Simulation summary

Crystal & Symmetry & Case & Theory & Remark & Result \\
\hline
Zr$_{2}$PtNi$_{2}$ & P4/mbm, #127 & Pd substitutional on Pt (Pd$_{Pt}$), substitution level 1/6 & BEEF-vdW & - & density of states within about 0.4 eV of the Fermi level 0.718 states/eV per atom \\
Cs$_{2}$TeO$_{3}$ & P3, #143 & Sb substitutional on Te (Sb$_{Te}$), substitution level 1/6 & PBEsol & - & substitution energy 0.77 eV \\
Zr$_{5}$S$_{8}$ & C2/m, #12 & - & WC & - & density of states within about 0.4 eV of the Fermi level 0.437 states/eV per atom \\
Mg$_{2}$ZrRh & P4mm, #99 & (110) slab, film thickness 4.6 Å & PBEsol & - & density of states within about 0.2 eV of the Fermi level 0.821 states/eV per atom \\
LiCeSn2 & Cmcm & - & PET-OMat-S (machine-learned potential) & - & formation energy -0.51 eV/atom \\
HfGe$_{5}$N$_{8}$ & R$\bar{3}$m, #166 & neutral H interstitial (H$_{i}$), 28-atom supercell, elemental reference states & PET-MAD-S 1.6 (machine-learned potential) & - & formation energy 0.39 eV \\
SnPtS$_{2}$Te$_{2}$ & Imm2, #44 & (110) slab, film thickness 10.8 Å & HSE06 & - & calculated smallest direct gap 0.749 eV \\
Mg6NiO8 & Fm-3m & - & LDA & - & calculated widest gap near the Fermi level 2.630 eV; calculated gap between filled and empty levels 1.409 eV \\
BaIrPtGa$_{2}$ & P4/nmm, #129 & (100) slab, film thickness 10.9 Å & optB88-vdW & - & calculated band gap 0.00 eV \\
Zr2Pt2AlBi & I-42d & - & vdW-DF & doubtful: it includes the strain energy of another functional's geometry & formation energy -0.86 eV/atom \\
IrPt$_{4}$Pd$_{3}$ & I4/mmm, #139 & (100) slab, film thickness 3.9 Å & r2SCAN & - & mean distance to the nearest neighbour 2.656 Å; distance between the film's outermost nuclei 2.931 Å; shortest distance between two atoms 2.602 Å \\
NaLaTi$_{2}$O$_{6}$ & R3, #146 & neutral missing Ti atom (v$_{Ti}$) (site 1 of 2), 40-atom host supercell & LDA & - & net spin moment of the cell 3.993 μB; largest spin moment on one atom 0.616 μB \\